First-principles data

| formula | system | method | remark | ²H quadrupolar coupling constant (C_Q) [MHz] | quadrupole asymmetry parameter η |
|---|---|---|---|---|---|
| InGaZnO4 in a low-density amorphous state at 5.53 g/cm³ | H atom (of a hydroxyl; nearest O at 0.987 and 1.80 Å; its O has Zn at 1.96 Å (which has 5 O), In at 2.14 Å (5 O)) at interstitial H (charge -1; as a hydroxyl; nearest metals Zn at 2.3 Å, In at 2.6 Å, Zn at 2.9 Å, In at 2.9 Å and Ga at 2.9 Å) | r2SCAN | such values missed their lab check, which had only other elements; a learned potential made the glass; metals trap two of the electrons, and in HSE06 such forms are almost never as stable as charge +1 | 0.229 | 0.04 |